| Compound | System | Theory | Remark | ¹⁷O QCC (C_Q) [MHz] |
|---|---|---|---|---|
| InGaZnO<sub>4</sub> in the amorphous phase | O atom (bonded to 1 In, 2 Ga and 2 Zn at 1.95 to 2.52 Å), melt-quench model no. 6, without defects | LAK on r2SCAN geometries | such values missed their lab check; a learned potential made the glass | 1.37 |